First-principles data

Task: estimate the r²SCAN result for Sr₂Cu₂SbP (P6̄m2).
Answer: principal component of the electric field gradient at the strontium site -1.43 ×10²¹ V/m², EFG asymmetry parameter η at the Sr site 0.00, absolute value of the nuclear quadrupole coupling constant of strontium 10.5 MHz, highest ν_NQR(Sr) 1.75 MHz, principal component of the electric field gradient at the antimony site 2.31 ×10²¹ V/m² and EFG asymmetry parameter η at the Sb site 0.00

Task: estimate the r²SCAN result for (O₂)Zn₂F₅ (Cmmm).
Answer: B/G 3.18, longitudinal sound velocity v_L 5.42 km s⁻¹, v_t 2.55 km s⁻¹, average elastic wave velocity v_m 2.87 km s⁻¹, Debye temperature (Θ_D) 379 K and minimum lattice thermal conductivity 1.2 W/m-K

Q: What does r²SCAN give for PbTmCuSe₃ (Pnma)?
A: The E(VB) − E(VB−1) is 0.00 eV.

Task: estimate the r²SCAN result for LaRhO₃ (lanthanum rhodium oxide) (Cmcm).
Answer: elastic stiffness constant C44 69.7 GPa, elastic stiffness constant C55 59.1 GPa and elastic stiffness constant C66 97.9 GPa